DFT results

Q: What does SevenNet-l3i5+D3(BJ) (machine-learned potential) give for CuS2Y in P3m1, No. 156?
A: The formation energy from the elements is -1.48 eV/atom.

Task: estimate the r²SCAN+rVV10 result for Pt5Rh2Ru7 in P3m1, No. 156 (remark: doubtful: it includes the strain energy of another functional's geometry).
Answer: formation energy from the elements 0.02 eV/atom

Task: estimate the PET-OMat-S (machine-learned potential) result for Co3IrMn4Rh4Si4 in P-43m, No. 215.
Answer: formation energy from the elements -0.48 eV/atom

Task: estimate the PET-MAD-S 1.6 (machine-learned potential) result for Au6In2SbSn in Pmm2, No. 25.
Answer: formation energy from the elements -0.10 eV/atom